DFT results

[HISS] Y5ScPt6 (C2/m): DOS near EF (about ±0.4 eV) = 0.457 states/eV per atom
[PET-MAD-S 1.6 (machine-learned potential)] stannite Cu2CdGeSe4(100) surface (I-42m, #121), d_slab = 8.6 Å: surface formation energy = 0.7 J/m^2
[r²SCAN] cubic KTaO3, Ag_{Ta} defect, 12.5% Ag substitution (remark: doubtful: the moment doesn't fit the electron count, so bands are partly filled on this k-mesh): total spin moment ms of the cell = 0.735 μB, highest spin magnetic moment among all atomic sites = 0.039 μB
[r²SCAN] CoNiCu2(11-20) surface (P-6m2, #187), d_slab = 7.4 Å: net magnetic moment μ = 0.6 μ_B/atom
[HSE06] Ti2NiB2 (P4/mbm, #127), Al_{Ni} defect, 1 of 8 replaced: substitutional energy = 0.1 eV
[HSE06] Ta2RuPt (C2/m), (001) surface, 4.8 Å film: work function φ = 4.8 eV
[r²SCAN] HfTaNb2C4 (R3m), (11-20) surface, 7.9 Å film: work function φ = 3.6 eV
[LMBJ] Zn7S4Se3 (Cm, #8), S_{i}^0 defect, 28 atoms/cell: calculated largest Eg near the Fermi energy = 3.059 eV, calculated energy gap between occupied and unoccupied states = 3.059 eV
[r²SCAN] orthorhombic CaGe2O5, As_{O} defect (site 1 of 4), 1 of 20 replaced: total spin moment ms of the cell = 1 μB, highest spin magnetic moment among all atomic sites = 0.409 μB
[DD-RSH-CAM] InGa5Al2N8 (C222): calculated largest Eg near the Fermi energy = 3.528 eV, calculated energy gap between occupied and unoccupied states = 3.528 eV
[PBEsol] Nb3In (Pm-3n, #223), Na_{In} defect, 1 of 8 replaced: substitutional energy = 3.6 eV
[r²SCAN] Y2ZnAl (Fm-3m, #225), Ga_{Zn} defect, 1 of 8 replaced: unit-cell parameter a = 7.182 Å, mean dopant-site bond length (CN = 8) = 3.111 Å, per-atom volume change ΔV/V0 = 0.018 %
[rVV10] In5Ga3Se6S2 (P3m1): ΔEf = -0.5 eV/atom
[HSE06] AgAl(100) surface (C2/m, #12), d_slab = 4.1 Å (remark: doubtful): DOS near EF (about ±0.2 eV) = 0.370 states/eV per atom
[HSE12s+SOC] Ir2InGa(110) surface (P4/mmm, #123), d_slab = 8.4 Å: calculated electronic band gap = 0.0 eV
[r2SCAN-L] Ta5Nb7 (Cmmm, #65), Nb_{Ta}^0 defect (site 2 of 3), Nb-rich limit, 24-atom supercell (remark: doubtful: it includes the strain energy of another functional's geometry): formation energy E_f = 0.0 eV
[r²SCAN] YbPd2Si, (010)-oriented film, film thickness ~10 Å (remark: doubtful: the average over energy may be far from the value at the Fermi level itself, and can even change the other way): DOS near EF (about ±0.2 eV) = 2.556 states/eV per atom
[r2SCAN+rVV10] BaY2Ag3(110) surface (P4/mmm, #123), d_slab = 5.2 Å (remark: doubtful: it includes the strain energy of another functional's geometry): surface formation energy = 0.9 J/m^2
[r²SCAN] Hf2ZrNiPd3As4 (Cm, #8): cell volume per atom = 19 Å^3/atom
[PET-OMat-S (machine-learned potential)] Al10AsP7Sb2 (Pm, #6): incompressibility = 81 GPa
[r²SCAN] Mg2CdS2Se (Cmc21, #36): hole eff. mass (directional harmonic avg.) = 0.692 mₑ, median optical transition energy = 6.821 eV
[PET-OMat-S (machine-learned potential)] HgZn4STe4 (R3m, #160): single-crystal elastic constant C44 = 16.56 GPa, νH = 0.310, longitudinal acoustic velocity (polycrystalline average) = 3.431 km/s, polycrystalline shear wave velocity = 1.800 km/s, elastic Debye temperature θD = 195.0 K
[LDA] Cu8Se(100) surface (I4/mmm, #139), d_slab = 11.7 Å (remark: doubtful: the cells may differ in a second way, such as a distortion that only some of them made, so their differences needn't come from the stated change): work function φ = 5.0 eV
[SevenNet-l3i5 (machine-learned potential)] Ni4GeSi3 (Pmn21, #31): lowest zone-centre optic mode frequency (negative when imaginary) = 102.6 cm^-1
[r²SCAN] RbCrI3 (P-1, #2): calculated largest Eg near the Fermi energy = 0.871 eV, calculated energy gap between occupied and unoccupied states = 0.000 eV
[HSE06] Mg4PtSi2(11-20) surface (R-3m, #166), d_slab = 8.8 Å: DOS near EF (about ±0.2 eV) = 0.370 states/eV per atom
[r2SCAN+D3(BJ)] Hf3Ta2S5Se5 (P3m1, #156), As_{S} defect (site 1 of 5), 1 of 15 replaced: substitutional energy = 1.5 eV
[HSE06] NiVO4(110) surface (C2/c, #15), d_slab = 9.0 Å: E_vac − E_VBM = 9.1 eV
[PBEsol] VPt2Pd6 (Fmmm, #69), Va_{Pd}^0 defect (next to 8 Pd, 2 Pt and 2 V), 27 atoms/cell: DOS near EF (about ±0.4 eV) = 0.978 states/eV per atom
[AM05] Al2InGaTeSeS2 (Pm) (remark: doubtful: the cell and its end members may not have kept one structure): energy of mixing ΔE_mix (reference states: In3GaTeSeS2 and Al3GaTeSeS2, both in space group Pm) = 5.184 meV/atom
[PBEsol] LiCaGaN2 (P21/c, #14), As_{N} defect (site 2 of 2), 1 of 16 replaced: calculated largest Eg near the Fermi energy = 1.913 eV, calculated energy gap between occupied and unoccupied states = 1.913 eV
[HISS] Pb5Se2Te3(11-20) surface (R-3m, #166), d_slab = 8.9 Å: calculated minimum direct energy gap = 1.663 eV